N12 gives Al substituting for Co in CoNi3Ge2Si2 (Amm2) (1 in 4) a substitution energy of 2.04 eV. HSE06+D3(BJ) gives a two-dimensional structure of VTe₅ (Cmcm, no. 63) (1 ML) a calculated band gap of 0.00 eV. PBEsol predicts that the (11-20) face of CuNiCo₂ (P3m1, no. 156) (slab thickness = 7.4 Å) has a magnetic moment of 0.98 μB per atom. HISS predicts that the (100) face of KCO₂H (Cmcm, no. 63) (slab thickness = 11.7 Å) has an ionization energy of 8.75 eV. r2SCAN+SOC predicts that a neutral Pt vacancy in Pt2Pd3 (I4/mmm) (25-atom cell) has a density of states within about 0.4 eV of the Fermi level of 1.472 states/eV per atom. PET-OMat-S (machine-learned potential) gives a nitrogen-for-sulfur substitution in Nb₃TiS₆ (P6₃22, no. 182) (1-in-24 replacement) a substitution energy of 0.68 eV. r²SCAN predicts that a neutral missing rhodium atom (site 2 of 2) in PtRh₃ (I4/mmm, no. 139) (calculated in a cell of 32 atoms) has a mean outward shift of the defect site's first shell of neighbours of -0.024 Å and a largest shift of a host atom of 0.044 Å. HSE06 predicts that a nitrogen-for-selenium substitution (site 2 of 3) in Mo₃TiS₅Se₃ (Cm, no. 8) (1-in-6 replacement) (remark: doubtful: it includes the strain energy of another functional's geometry) has a substitution energy of 1.75 eV.